DFT results

Ta2H in I41/amd by HSE06 hybrid DFT → calculated VBM–CBM gap 0.00 eV
Ti-W-Cu compound Ti<sub>4</sub>WCu<sub>3</sub> in P4/mmm by r2SCAN meta-GGA → density of states within about 0.2 eV of the Fermi energy 0.769 states/eV per atom, spin polarization near the Fermi level 2.08 %, G<sub>H</sub> 54.44 GPa, E<sub>VRH</sub> 145.4 GPa, second-order elastic constant C<sub>11</sub> 207.8 GPa, second-order elastic constant C<sub>12</sub> 130.0 GPa
V-Pd compound VPd<sub>2</sub> in Cmcm by DFT (PBEsol) → bulk modulus 213 GPa
WC-type ruthenium monoboride, +3.6% (11-20) biaxial strain, out-of-plane dimension fixed by LAK → calculated VBM–CBM gap 0.00 eV
ordered Ga<sub>0.5</sub>Al<sub>0.5</sub>P in R-3m, +1% (0001) biaxial strain by DFT (PBEsol) → strain energy 2.087 meV per atom, average in-plane stress (tensile positive) 1.732 GPa
Sr-Hg-In compound SrHg<sub>2</sub>In<sub>2</sub> in I4/mmm by HSE12s → calculated VBM–CBM gap 0.00 eV
Rh2CdIn in P4/mmm by AM05 → E<sub>form</sub> -0.28 eV per atom
ordered Al<sub>0.5</sub>Ga<sub>0.5</sub>P<sub>0.75</sub>As<sub>0.25</sub> in Fmm2 by r2SCAN meta-GGA → calculated VBM–CBM gap 1.73 eV
ordered Hf<sub>0.5</sub>Ti<sub>0.5</sub>Se<sub>2</sub> in Pmn2<sub>1</sub> by r2SCAN meta-GGA → cell volume per atom 25.3 Å^3/atom
LuLiC<sub>2</sub>O<sub>6</sub> in R-3, +1.6% [0001] uniaxial strain by r2SCAN meta-GGA → cell volume per atom 10.5 Å^3/atom
NaAlSnSe4 in I-4 by MS1 → calculated VBM–CBM gap 2.56 eV
magnesium platinum silicide MgPt<sub>2</sub>Si in I4/mmm, with the lattice vectors of MgPt<sub>2</sub>Ga by r2SCAN meta-GGA → mean nearest-neighbor separation 2.722 angstrom, average Si-site bond length (12 nearest neighbors) 2.771 angstrom
La<sub>2</sub>H<sub>2</sub>Te<sub>2</sub>SeS in Pm by MACE-MPA-0 (machine-learned potential) (remark: doubtful: the cell and its end members may not have kept one structure) → energy of mixing ΔE<sub>mix</sub> (reference states: LaHTeSe and LaHTeS, both in space group Pm) 15.86 meV per atom
Sr-Sc-Ir compound SrScIr<sub>4</sub> in F-43m by DFT (PBEsol) → lowest zone-centre optic mode frequency (negative when imaginary) 67.30 cm-1
Co-Mn compound CoMn in Pm-3m by WC → density of states within about 0.2 eV of the Fermi energy 0.885 states/eV per atom, mean Fermi speed 3.237 10⁵ m/s, spin polarization near the Fermi level 82.23 %, maximum spin magnetic moment on a single atom 2.744 Bohr magnetons
CaGeIn<sub>4</sub>O<sub>8</sub> in R3m by DFT (PBEsol) → calculated VBM–CBM gap 0.97 eV
Cd<sub>3</sub>S<sub>2</sub>Se in C2/c by r2SCAN+rVV10 → E<sub>form</sub> -0.75 eV per atom
ordered W<sub>0.25</sub>Mo<sub>0.75</sub>Se<sub>2</sub> in P-6m2, -0.75% [11-20] uniaxial strain by PET-OMAD-S+D3(BJ) (machine-learned potential) (remark: without LO-TO splitting) → top zone-centre optical mode 359 cm-1
Hf-Hg compound Hf<sub>5</sub>Hg in P4/mmm by HSE06 hybrid DFT → calculated VBM–CBM gap 0.00 eV
rubidium lithium cadmium sulfide RbLiCdS<sub>2</sub> in P3m1 by PET-MAD-S 1.6 (machine-learned potential) → bulk modulus 35 GPa
ordered AlP<sub>0.8</sub>Sb<sub>0.2</sub> in I-4, -3% (001) biaxial strain by HSE06 hybrid DFT → calculated VBM–CBM gap 1.78 eV
Gd3GaO6 in Cm by HSE06 hybrid DFT → magnetic moment 2.10 Bohr magnetons per atom
V-Mo-Al compound V<sub>4</sub>MoAl in P4/mmm by r2SCAN+SOC → cell volume per atom 13.9 Å^3/atom
Hf<sub>2</sub>ZrSSe<sub>5</sub> in P3m1 by DFT-LDA → calculated VBM–CBM gap 0.30 eV
Rh-Pd-Ga compound Rh<sub>2</sub>PdGa in I4/mmm by DFT-LDA → E<sub>form</sub> -0.30 eV per atom
ordered MgS<sub>0.5</sub>Te<sub>0.5</sub> in R3m, [1-100], [0001] shear strain component = +1.5% by PET-OMat-S (machine-learned potential) → strain energy 0.230 meV per atom, shear stress σ<sub>s</sub> 0.180 GPa
cobalt silicide Co<sub>4</sub>Si in I4/m by DFT (PBEsol) (remark: without LO-TO splitting) → top zone-centre optical mode 334 cm-1
Ta-Ga compound Ta<sub>3</sub>Ga in P4/mmm by WC → density of states within about 0.2 eV of the Fermi energy 0.515 states/eV per atom
ordered Mg<sub>0.8</sub>Zn<sub>0.2</sub>O in I4/mmm by rigid-ion Morse (force field) → cell volume per atom 9.4 Å^3/atom
CsBrF<sub>2</sub> in R-3m by PET-MAD-S 1.6 (machine-learned potential) → bulk modulus 19 GPa
La2AgIn3 in P3m1 by HSE06 hybrid DFT → density of states within about 0.2 eV of the Fermi energy 0.136 states/eV per atom
Mg-Zr-Cu-Ag compound MgZrCuAg in F-43m by DFT (PBEsol) → second-order elastic constant C<sub>44</sub> 60.53 GPa, direction-averaged ω<sub>p</sub> 4.116 eV, directionally averaged resistivity–mean free path product 15.46 10⁻¹⁶ Ω m², ν<sub>H</sub> 0.326, longitudinal wave velocity of the polycrystalline aggregate 4.851 km/s, speed of sound (shear waves, polycrystal) 2.466 km/s